{"compound": "A15 Cr3Ge", "system": "-3% biaxial strain in the (111) plane", "method": "HSE06", "calculated E_gap [eV]": 0.0, "experiment": "unstrained Cr3Ge (A15, Pm-3n): band gap 0 eV (a metal, no gap)"}
{"compound": "Sr3La4O9", "space_group": "R32", "system": "on the lattice of Ba3La4O9", "method": "r2SCAN", "remark": "without LO-TO splitting", "highest-frequency Γ mode without LO–TO splitting [cm-1]": 557}
{"compound": "Ga2Al5As4Sb3", "space_group": "R3m", "method": "HSE06", "formation energy from the elements [eV atom⁻¹]": -0.4}
{"compound": "TiNb2C2", "space_group": "Immm", "method": "PBEsol", "remark": "without LO-TO splitting", "highest-frequency Γ mode without LO–TO splitting [cm-1]": 655}
{"compound": "KLaPbF6", "space_group": "P3", "method": "LDA", "calculated E_gap [eV]": 5.0}
{"compound": "barium metatantalate", "space_group": "C2/m", "method": "PBEsol", "bulk modulus K [GPa]": 93}
{"compound": "SrCuIn", "space_group": "C2/m", "method": "PBEsol", "longitudinal sound speed in the polycrystalline material [km/s]": 3.139, "isotropic aggregate V_S [km/s]": 1.626, "Θ_D (elastic) [K]": 186.7}
{"compound": "Cd4HgZnS6", "space_group": "P3m1", "system": "on the lattice of Cd4HgZnSe6", "method": "RS-DDH", "calculated E_gap [eV]": 1.5}
{"compound": "K2AcLaS4", "space_group": "P2/m", "method": "SOGGA", "remark": "doubtful", "m_e* [m_0]": 0.63}
{"compound": "Ga2AsSb", "space_group": "P3m1", "method": "HSE06", "volume [Å^3/atom]": 26}
{"compound": "Ag2CaGeCl6", "space_group": "R3", "method": "PBEsol", "ε_s": 16}
{"compound": "TaIr2Cu", "space_group": "P4/mmm", "method": "PBEsol", "bulk modulus K [GPa]": 292}
{"compound": "moganite (silicon dioxide)", "space_group": "C2/c", "system": "+3% biaxial strain in the (100) plane, other dimensions held", "method": "r2SCAN", "lowest zone-centre optic mode frequency (negative when imaginary) [cm-1]": 47.65, "⟨ε_∞⟩": 2.297, "isotropically averaged refractive index n(λ → ∞)": 1.516, "experiment": "unstrained SiO2 (amorphous): refractive index 1.458 (visible); unstrained SiO2 (α-quartz, P3121): electronic permittivity 2.4"}
{"compound": "Ga2PSb", "space_group": "R3m", "system": "on the lattice of In2PSb", "method": "PBEsol", "calculated E_gap [eV]": 0.0}
{"compound": "SrPd2P2", "space_group": "P4/mmm", "method": "r2SCAN", "volumetric mass density [g/cm3]": 6.736, "avg. NN distance r_NN [Å]": 2.562, "a-axis lattice constant [Å]": 4.202, "c [Å]": 5.060, "Sr-site bond length averaged over the 16 nearest neighbours [Å]": 3.237}
{"compound": "Ni3Sn-type MoRh3", "method": "PBEsol", "calculated E_gap [eV]": 0.0}